Simulation summary

crystal & symmetry & case & method & mean distance from H to 2 La neighbours (for the defect's H, 80-site cell, one k-point) [Å] \\
\hline
rhombohedral LaAlO3 & R-3c & interstitial H, charge -1, Ci symmetry & HSE06 at r2SCAN's lattice & 1.939 \\